DFT results

KHo2CuSe4 (Cmcm) / hybrid DFT (HSE06) (remark: 4f levels left out) / calculated minimum direct energy gap: 1.92 eV / calculated SOC-corrected band gap: 1.64 eV